{"compound": "tungsten dioxide", "space_group": "No. 225", "method": "r2SCAN+U", "mean sound velocity (Debye average) [km s⁻¹]": 4.43, "longitudinal sound velocity along the fastest direction [km s⁻¹]": 7.34, "minimum acoustic velocity v_min over all propagation directions [km s⁻¹]": 3.67, "characteristic acoustic impedance of the polycrystalline material [MRayl]": 81.1, "minimum lattice thermal conductivity at 300 K (Cahill model) [W/m-K]": 1.40}
{"compound": "nickel dioxide", "space_group": "No. 227", "method": "r2SCAN+U", "mean sound velocity (Debye average) [km s⁻¹]": 4.20, "longitudinal sound velocity along the fastest direction [km s⁻¹]": 7.00, "minimum acoustic velocity v_min over all propagation directions [km s⁻¹]": 3.19, "characteristic acoustic impedance of the polycrystalline material [MRayl]": 33.2, "minimum lattice thermal conductivity at 300 K (Cahill model) [W/m-K]": 1.37}
{"compound": "Pt₂Pd₃K₄Cs₆C₁₀", "space_group": "No. 8", "method": "DFT (r2SCAN)", "mean sound velocity (Debye average) [km s⁻¹]": 1.52, "longitudinal sound velocity along the fastest direction [km s⁻¹]": 7.41, "minimum acoustic velocity v_min over all propagation directions [km s⁻¹]": 0.87, "characteristic acoustic impedance of the polycrystalline material [MRayl]": 15.1, "minimum lattice thermal conductivity at 300 K (Cahill model) [W/m-K]": 0.42}
{"compound": "Ba₂Si₃O₁₂Te₂", "space_group": "No. 198", "method": "DFT (r2SCAN)", "mean sound velocity (Debye average) [km s⁻¹]": 3.45, "longitudinal sound velocity along the fastest direction [km s⁻¹]": 5.48, "minimum acoustic velocity v_min over all propagation directions [km s⁻¹]": 2.97, "characteristic acoustic impedance of the polycrystalline material [MRayl]": 26.2, "minimum lattice thermal conductivity at 300 K (Cahill model) [W/m-K]": 0.96}
{"compound": "Be₄CuO₄F", "space_group": "No. 166", "method": "r2SCAN+U", "mean sound velocity (Debye average) [km s⁻¹]": 5.76, "longitudinal sound velocity along the fastest direction [km s⁻¹]": 11.83, "minimum acoustic velocity v_min over all propagation directions [km s⁻¹]": 3.96, "characteristic acoustic impedance of the polycrystalline material [MRayl]": 36.3, "minimum lattice thermal conductivity at 300 K (Cahill model) [W/m-K]": 1.79}
{"compound": "Mg4Zr13O30", "space_group": "P-1", "method": "DFT (r2SCAN)", "mean sound velocity (Debye average) [km s⁻¹]": 4.00, "longitudinal sound velocity along the fastest direction [km s⁻¹]": 8.07, "minimum acoustic velocity v_min over all propagation directions [km s⁻¹]": 2.55, "characteristic acoustic impedance of the polycrystalline material [MRayl]": 37.9, "minimum lattice thermal conductivity at 300 K (Cahill model) [W/m-K]": 1.25}
{"compound": "rutile GeO2", "space_group": "P42/mnm", "method": "DFT (r2SCAN)", "mean sound velocity (Debye average) [km s⁻¹]": 5.33, "longitudinal sound velocity along the fastest direction [km s⁻¹]": 9.71, "minimum acoustic velocity v_min over all propagation directions [km s⁻¹]": 3.38, "characteristic acoustic impedance of the polycrystalline material [MRayl]": 52.9, "minimum lattice thermal conductivity at 300 K (Cahill model) [W/m-K]": 1.61}
{"compound": "KGeB₃", "space_group": "No. 166", "method": "DFT (r2SCAN)", "mean sound velocity (Debye average) [km s⁻¹]": 5.10, "longitudinal sound velocity along the fastest direction [km s⁻¹]": 8.22, "minimum acoustic velocity v_min over all propagation directions [km s⁻¹]": 4.16, "characteristic acoustic impedance of the polycrystalline material [MRayl]": 26.4, "minimum lattice thermal conductivity at 300 K (Cahill model) [W/m-K]": 1.30}
{"compound": "SnZnCs₂Te₄", "space_group": "No. 15", "method": "r2SCAN+rVV10", "mean sound velocity (Debye average) [km s⁻¹]": 1.30, "longitudinal sound velocity along the fastest direction [km s⁻¹]": 2.78, "minimum acoustic velocity v_min over all propagation directions [km s⁻¹]": 0.90, "characteristic acoustic impedance of the polycrystalline material [MRayl]": 11.7, "minimum lattice thermal conductivity at 300 K (Cahill model) [W/m-K]": 0.22}
{"compound": "2H-silicon carbide", "space_group": "No. 186", "method": "DFT (r2SCAN)", "mean sound velocity (Debye average) [km s⁻¹]": 8.66, "longitudinal sound velocity along the fastest direction [km s⁻¹]": 13.35, "minimum acoustic velocity v_min over all propagation directions [km s⁻¹]": 7.15, "characteristic acoustic impedance of the polycrystalline material [MRayl]": 40.0, "minimum lattice thermal conductivity at 300 K (Cahill model) [W/m-K]": 1.72}
{"compound": "NiMgO₂", "space_group": "No. 123", "method": "r2SCAN+U", "mean sound velocity (Debye average) [km s⁻¹]": 5.41, "longitudinal sound velocity along the fastest direction [km s⁻¹]": 8.34, "minimum acoustic velocity v_min over all propagation directions [km s⁻¹]": 4.82, "characteristic acoustic impedance of the polycrystalline material [MRayl]": 42.9, "minimum lattice thermal conductivity at 300 K (Cahill model) [W/m-K]": 1.62}
{"compound": "Ta₃ScS₆", "space_group": "No. 155", "method": "DFT (r2SCAN)", "mean sound velocity (Debye average) [km s⁻¹]": 2.99, "longitudinal sound velocity along the fastest direction [km s⁻¹]": 5.58, "minimum acoustic velocity v_min over all propagation directions [km s⁻¹]": 1.99, "characteristic acoustic impedance of the polycrystalline material [MRayl]": 33.9, "minimum lattice thermal conductivity at 300 K (Cahill model) [W/m-K]": 0.75}
{"compound": "MnGeB₂O₆", "space_group": "No. 148", "method": "r2SCAN+U", "mean sound velocity (Debye average) [km s⁻¹]": 4.77, "longitudinal sound velocity along the fastest direction [km s⁻¹]": 9.39, "minimum acoustic velocity v_min over all propagation directions [km s⁻¹]": 3.46, "characteristic acoustic impedance of the polycrystalline material [MRayl]": 35.4, "minimum lattice thermal conductivity at 300 K (Cahill model) [W/m-K]": 1.55}
{"compound": "tantalum borate", "space_group": "No. 141", "method": "DFT (r2SCAN)", "mean sound velocity (Debye average) [km s⁻¹]": 5.08, "longitudinal sound velocity along the fastest direction [km s⁻¹]": 9.15, "minimum acoustic velocity v_min over all propagation directions [km s⁻¹]": 3.41, "characteristic acoustic impedance of the polycrystalline material [MRayl]": 65.0, "minimum lattice thermal conductivity at 300 K (Cahill model) [W/m-K]": 1.61}
{"compound": "LiLa₂O₆As", "space_group": "No. 13", "method": "DFT (r2SCAN)", "mean sound velocity (Debye average) [km s⁻¹]": 2.99, "longitudinal sound velocity along the fastest direction [km s⁻¹]": 6.23, "minimum acoustic velocity v_min over all propagation directions [km s⁻¹]": 2.01, "characteristic acoustic impedance of the polycrystalline material [MRayl]": 29.4, "minimum lattice thermal conductivity at 300 K (Cahill model) [W/m-K]": 0.93}
{"compound": "GaIn₃LiP₃TeS", "space_group": "No. 44", "method": "r2SCAN+rVV10", "mean sound velocity (Debye average) [km s⁻¹]": 2.60, "longitudinal sound velocity along the fastest direction [km s⁻¹]": 4.88, "minimum acoustic velocity v_min over all propagation directions [km s⁻¹]": 2.01, "characteristic acoustic impedance of the polycrystalline material [MRayl]": 19.7, "minimum lattice thermal conductivity at 300 K (Cahill model) [W/m-K]": 0.56}
{"compound": "ZnGaSnAs3", "space_group": "C2221", "method": "r2SCAN+rVV10", "mean sound velocity (Debye average) [km s⁻¹]": 2.94, "longitudinal sound velocity along the fastest direction [km s⁻¹]": 4.97, "minimum acoustic velocity v_min over all propagation directions [km s⁻¹]": 2.18, "characteristic acoustic impedance of the polycrystalline material [MRayl]": 25.6, "minimum lattice thermal conductivity at 300 K (Cahill model) [W/m-K]": 0.62}
{"compound": "Be6Al4Si8C11N4", "space_group": "P3m1", "method": "r2SCAN+rVV10", "mean sound velocity (Debye average) [km s⁻¹]": 8.40, "longitudinal sound velocity along the fastest direction [km s⁻¹]": 13.04, "minimum acoustic velocity v_min over all propagation directions [km s⁻¹]": 6.89, "characteristic acoustic impedance of the polycrystalline material [MRayl]": 37.7, "minimum lattice thermal conductivity at 300 K (Cahill model) [W/m-K]": 1.77}
{"compound": "CoBe₂CuO₄", "space_group": "No. 166", "method": "r2SCAN+U", "mean sound velocity (Debye average) [km s⁻¹]": 5.00, "longitudinal sound velocity along the fastest direction [km s⁻¹]": 10.06, "minimum acoustic velocity v_min over all propagation directions [km s⁻¹]": 3.46, "characteristic acoustic impedance of the polycrystalline material [MRayl]": 42.5, "minimum lattice thermal conductivity at 300 K (Cahill model) [W/m-K]": 1.65}
{"compound": "GeRe2O6", "space_group": "P-31m", "method": "DFT (r2SCAN)", "mean sound velocity (Debye average) [km s⁻¹]": 4.53, "longitudinal sound velocity along the fastest direction [km s⁻¹]": 7.73, "minimum acoustic velocity v_min over all propagation directions [km s⁻¹]": 3.62, "characteristic acoustic impedance of the polycrystalline material [MRayl]": 72.9, "minimum lattice thermal conductivity at 300 K (Cahill model) [W/m-K]": 1.44}
{"compound": "zircon-type YAsO4", "space_group": "I41/amd", "method": "DFT (r2SCAN)", "mean sound velocity (Debye average) [km s⁻¹]": 3.86, "longitudinal sound velocity along the fastest direction [km s⁻¹]": 8.25, "minimum acoustic velocity v_min over all propagation directions [km s⁻¹]": 2.03, "characteristic acoustic impedance of the polycrystalline material [MRayl]": 32.5, "minimum lattice thermal conductivity at 300 K (Cahill model) [W/m-K]": 1.14}
{"compound": "GaCuNi₄Ti₅Ge₄", "space_group": "No. 160", "method": "DFT (r2SCAN)", "mean sound velocity (Debye average) [km s⁻¹]": 4.05, "longitudinal sound velocity along the fastest direction [km s⁻¹]": 6.54, "minimum acoustic velocity v_min over all propagation directions [km s⁻¹]": 3.37, "characteristic acoustic impedance of the polycrystalline material [MRayl]": 42.4, "minimum lattice thermal conductivity at 300 K (Cahill model) [W/m-K]": 1.07}
{"compound": "Lu2CrTh3O12", "space_group": "Cmmm", "method": "DFT (r2SCAN)", "mean sound velocity (Debye average) [km s⁻¹]": 2.83, "longitudinal sound velocity along the fastest direction [km s⁻¹]": 6.01, "minimum acoustic velocity v_min over all propagation directions [km s⁻¹]": 1.91, "characteristic acoustic impedance of the polycrystalline material [MRayl]": 46.4, "minimum lattice thermal conductivity at 300 K (Cahill model) [W/m-K]": 0.91}
{"compound": "V₆PtHgBa₁₀O₂₄", "space_group": "No. 143", "method": "r2SCAN+U", "mean sound velocity (Debye average) [km s⁻¹]": 2.41, "longitudinal sound velocity along the fastest direction [km s⁻¹]": 4.53, "minimum acoustic velocity v_min over all propagation directions [km s⁻¹]": 2.03, "characteristic acoustic impedance of the polycrystalline material [MRayl]": 21.7, "minimum lattice thermal conductivity at 300 K (Cahill model) [W/m-K]": 0.64}